Simulation summary

- MgV5O10 in P1, no. 1: Boltzmann equation in r²SCAN+U (remark: without scattering by spins) κL,max/κL,min at room temperature from the r²SCAN+U phonon BTE 1.69, smallest principal value of the lattice thermal conductivity tensor at room temperature from the Boltzmann transport equation with r²SCAN+U 2.44 W/m·K, mean phonon thermal conductivity κph at room temperature calculated using r2SCAN with a Hubbard U correction 3.49 W/m·K
- PrMgPt in P-62m, no. 189: r²SCAN, with independent particles thin-film extinction coefficient (k) at λ = 248 nm 2.07, n_film(248 nm) 1.63
- V5Si3N in P63/mcm, no. 193, (11-22) face: DFT (r2SCAN) surface energy 2.3 J/m²
- MgZn4Te5 in I-4, no. 82: r²SCAN, at 300 K with vibrations r2SCAN volume at room temperature including vibrational effects 29.83 Å3/atom
- LuMn4Al8 in I4/mmm, no. 139, (001) face: DFT (r2SCAN) workfunction 3.6 eV
- SrHf(BO3)2 in R-3, no. 148: PBE0, of the electrons alone, at long wavelengths optical birefringence 0.118, index of refraction 1.728
- delafossite CuGaO2, (01-12) face: DFT (r2SCAN) surface energy 0.9 J/m²
- CdAl4As4Se in R3m, no. 160: G0W0 from r²SCAN (with r²SCAN's spin-orbit coupling added) theoretical G0W0+SOC direct band gap 2.54 eV, theoretical offset of the smallest direct gap above the band gap in G0W0 with SOC 0.01 eV